formula, space group, case, functional, result, experiment
C6Y, No. 221, -, r2SCAN, formation energy 2.08 eV atom⁻¹, -
CsCl-type PtZr, -, -, r2SCAN, electronic DOS in a window of about ±0.2 eV centered on the Fermi energy 0.917 states/eV per atom, -
BCT-OZn, -, -, RPBE, electron effective mass m* 0.19 m_0, "OZn (hexagonal (C6v), P63mc): electron mass = 0.28 m_e (single crystal)"
AlCoNiPt, No. 47, -1% [001] uniaxial strain, PET-OMat-S (machine-learned potential), strain energy per atom 0.507 meV atom⁻¹; σ_uniaxial (tensile > 0) -1.274 GPa, -